Computed values

According to r2SCAN, WMoO₆ (P4/nmm) (P4/nmm ordering, 33% unlike pairs) has an energy relative to the P4/nmm ordering with 100% unlike pairs of -1.126 meV atom⁻¹.